DFT results

Formula & Space group & System & Method & Remark & Result \\
\hline
CuMnPO$_{5}$ & P$\bar{1}$, no. 2 & - & MACE-MPA-0 (machine-learned potential) & without LO-TO splitting & highest-frequency Γ mode without LO–TO splitting 968 1/cm \\
Pt$_{6}$In$_{2}$SnSb (platinum indium tin antimonide) & P$\bar{6}$m2, no. 187 & - & SevenNet-0 (machine-learned potential) & - & lowest zone-centre optic mode frequency (negative when imaginary) -55.76 1/cm \\
ordered HfSn$_{0.5}$Ge$_{0.5}$O$_{4}$ & Pmmn, no. 59 & - & DFT-r2SCAN & - & electron effective mass 0.42 mₑ \\
Ta-Pd-Au compound TaPd$_{2}$Au & R$\bar{3}$m, no. 166 & - & DFT-PBEsol & - & mean atomic volume 15.9 Å³/atom \\
HgPbTe$_{2}$ (mercury lead telluride) & P$\bar{4}$m2, no. 115 & - & DFT-PBEsol & - & mean atomic volume 40.4 Å³/atom \\
Zn2Al2N2SO & Pm & - & SevenNet-l3i5 (machine-learned potential) & - & lowest zone-centre optic mode frequency (negative when imaginary) 80.43 1/cm \\
CoAg2CuIn2 & P3m1 & - & optB86b-vdW & - & total magnetic moment per atom 0.17 μB/atom \\
Zr-Ti-Sn compound ZrTi$_{6}$Sn$_{4}$ & R$\bar{3}$m, no. 166 & +2% equibiaxial strain in (0001) & DFT-r2SCAN & - & mean atomic volume 19.9 Å³/atom \\
Ba$_{2}$Bi$_{2}$O$_{7}$ (barium bismuth oxide) & C2/m, no. 12 & -3.6% equibiaxial strain in (010) & DFT-r2SCAN & - & electron effective mass 0.63 mₑ \\
ordered Mg$_{0.25}$Cd$_{0.75}$Se$_{0.75}$Te$_{0.25}$ & Pmm2, no. 25 & +1% equibiaxial strain in (001) & DFT-r2SCAN & doubtful: the average over energy may be far from the value at the Fermi level itself, and can even change the other way & DOS near E$_{F}$ (about ±0.2 eV) 0.115 states/eV per atom \\
ZrTaV6 & Amm2 & - & DFT-HSE06 & - & mean atomic volume 15.1 Å³/atom \\
ZrRhPdPt & Pmmm & - & DFT-r2SCAN & - & formation energy per atom -0.93 eV atom⁻¹ \\